DFT results

CaNi2Cu4 (I4/mmm), aluminum replacing nickel, 1 in 8 | PBEsol | density of states within about 0.4 eV of the Fermi energy: 0.546 states/eV per atom
Mg8AuAl2 (Immm) | r2SCAN+SOC | density of states within about 0.4 eV of the Fermi energy: 0.318 states/eV per atom
copper germanium sulphide (Cm) | BEEF-vdW | density of states within about 0.4 eV of the Fermi energy: 0.131 states/eV per atom
BaAgZn2 (R-3m), neutral boron in an interstitial position, 32-atom cell | PBEsol | density of states within about 0.4 eV of the Fermi energy: 0.575 states/eV per atom
BaIrPtS6 (P312) | OFR2 | density of states within about 0.4 eV of the Fermi energy: 0.811 states/eV per atom
TiNbNi2Si4 (P4mm), Ge substituting for Si (site 2 of 3), 1 in 16 | PBEsol | density of states within about 0.4 eV of the Fermi energy: 0.645 states/eV per atom
ScTi15In4C8P4 (P3m1) | PBEsol | density of states within about 0.4 eV of the Fermi energy: 0.517 states/eV per atom
Co2NiPt3Si6 (Pm) | BEEF-vdW | density of states within about 0.4 eV of the Fermi energy: 0.292 states/eV per atom | energy relative to the composition-weighted average of CoNi2Si3 and CoPt2Si3 in their P21/m forms: 10.65 meV/atom
ordered Zr0.75Ti0.25FeH (Fmm2) | r2SCAN+rVV10 (remark: doubtful: the cells may be in different spin or electronic states, so their differences needn't come from the stated change) | density of states within about 0.4 eV of the Fermi energy: 0.433 states/eV per atom | energy relative to the composition-weighted average of TiFeH and ZrFeH in their Pmma forms: -0.139 meV/atom
Y3ZrO (Pm-3m), neutral zirconium monovacancy, 40-atom cell | HSE06 | density of states within about 0.4 eV of the Fermi energy: 0.976 states/eV per atom
tungsten hemiboride (I4/mcm), oxygen replacing boron, 25% O | HISS | density of states within about 0.4 eV of the Fermi energy: 0.360 states/eV per atom
Y2FeZnC (P4/mmm) | BLYP | density of states within about 0.4 eV of the Fermi energy: 0.516 states/eV per atom
Hf5Zn (P4/mmm), neutral hafnium monovacancy (site 2 of 3), 24-atom cell | PBEsol | density of states within about 0.4 eV of the Fermi energy: 1.118 states/eV per atom
Cu2NiAl3 (P4/mmm) | revTPSS | density of states within about 0.4 eV of the Fermi energy: 0.222 states/eV per atom
Ag2AsS3 (Cm), Se substituting for S (next to 2 Ag and 2 As), 1 in 15 | PBEsol | density of states within about 0.4 eV of the Fermi energy: 0.379 states/eV per atom
Ti4MoRh11 (Amm2), close pair | LDA | density of states within about 0.4 eV of the Fermi energy: 0.852 states/eV per atom
Y2Pt (Pnma), (001) surface, 17.4 Å film | WC | density of states within about 0.4 eV of the Fermi energy: 0.951 states/eV per atom
Y6Ga2Al (P-62m), neutral yttrium monovacancy (12-fold site), 27-atom cell | r2SCAN+SOC | density of states within about 0.4 eV of the Fermi energy: 1.128 states/eV per atom
C15 TaV2 (Fd-3m) | r2SCAN+SOC | density of states within about 0.4 eV of the Fermi energy: 1.257 states/eV per atom
AgAu3Sn (C2/c), neutral Ag vacancy, 30-atom cell | HSE06 | density of states within about 0.4 eV of the Fermi energy: 0.252 states/eV per atom
HfCoIn5 (P4/mmm), neutral Co vacancy, 28-atom cell | HSE06 | density of states within about 0.4 eV of the Fermi energy: 0.368 states/eV per atom
IrPt4 (I4/m) | vdW-DF | density of states within about 0.4 eV of the Fermi energy: 1.436 states/eV per atom
ScTaCr4 (F-43m), zirconium replacing scandium, 1 in 4 | mBEEF | density of states within about 0.4 eV of the Fermi energy: 0.641 states/eV per atom
TiCuAl4 (I4/mmm), neutral nitrogen in an interstitial position, 24-atom cell | PBEsol | density of states within about 0.4 eV of the Fermi energy: 0.506 states/eV per atom